Simulation summary

Compound; Space group; Functional; Remark; Result
K2AgVS4; Fddd; r2SCAN+rVV10; -; "mean atoms-in-molecules (AIM) basin volume for K 21.3 Å³; mean atoms-in-molecules (AIM) basin volume for Ag 21.6 Å³; mean atoms-in-molecules (AIM) basin volume for V 9.5 Å³; mean atoms-in-molecules (AIM) basin volume for S 32.2 Å³"
Cs3P6N11; P4_132, no. 213; r2SCAN meta-GGA; -; "occupation n_5p per Cs atom 6.0; mean energy of the filled cesium 5p states measured from the valence band edge -7.45 eV; occupation n_3p per P atom 1.5; mean energy of the filled phosphorus 3p states measured from the valence band edge -6.85 eV; occupation n_2p per N atom 4.4; mean energy of the filled nitrogen 2p states measured from the valence band edge -3.48 eV"
C2H7AgN6O; P2_1/c, no. 14; r2SCAN+rVV10; -; "E_hull 274 meV atom⁻¹; cohesive energy Ec 4.01 eV atom⁻¹; crystallographic density Dx 2.64 g/cc"
V4MnSi3 (vanadium manganese silicide); I4/mcm, no. 140; r2SCAN meta-GGA; -; "Mn quadrupolar coupling constant CQ (absolute value) 35.8 MHz; highest nuclear quadrupole resonance frequency of manganese 9.90 MHz"
Ba-Cu-Al compound Ba2Cu2Al3; C2/m, no. 12; r2SCAN meta-GGA; -; "unscreened intraband plasma energy 3.82 eV; smallest principal Drude plasma energy ħω_p 3.46 eV; ħω of the lowest plasmon 10.54 eV; solar absorptance of an opaque sample 43 %; visible transmittance T_vis at a film thickness of 10 nm 25 %; spectral width of the indefinite-permittivity range 0.00 eV"
NiGa2TeO6; C2/c, no. 15; r2SCAN+U; -; modulus of the Ni atomic spin moment with SO coupling 1.70 Bohr magnetons
Cm2Ti2O5S2; I4/mmm, no. 139; r2SCAN meta-GGA; -; theoretical fundamental gap including spin–orbit effects 0.93 eV
NdMnB4 (neodymium manganese boride); Pbam, no. 55; r2SCAN meta-GGA; 4f moments left out; "normalized volume derivative of the magnetic moment, (V/M)(dM/dV) 2.07; bulk modulus −V(∂P/∂V) 168 GPa"
C27H34N6RuSi3; R3; r2SCAN+rVV10; -; elastic stiffness C15 0.2 GPa
Ba2Ag4SnGe3 (barium silver tin germanide); P-4m2, no. 115; r2SCAN meta-GGA; -; "plasma energy 4.75 eV; √⟨v_F²⟩ 6.87 ×10⁵ m/s; product of electrical resistivity ρ and carrier mean free path λ 15.3 ×10⁻¹⁶ Ω m²; ωp,min 3.74 eV; ωp,max 5.19 eV; product of resistivity and electron mean free path along the most favourable axis 12.8 ×10⁻¹⁶ Ω m²"
Na2Co(AsO4)(CO3); P21/m; r2SCAN+U; -; "As quadrupolar coupling constant CQ (absolute value) 12.3 MHz; highest nuclear quadrupole resonance frequency of arsenic 6.89 MHz"
Sc4Sb2AsTe; P2/m, no. 10; r2SCAN meta-GGA; -; "unscreened intraband plasma energy 3.44 eV; smallest principal Drude plasma energy ħω_p 3.37 eV; ħω of the lowest plasmon 16.31 eV; solar absorptance of an opaque sample 59 %; visible transmittance T_vis at a film thickness of 10 nm 36 %; spectral width of the indefinite-permittivity range 0.00 eV"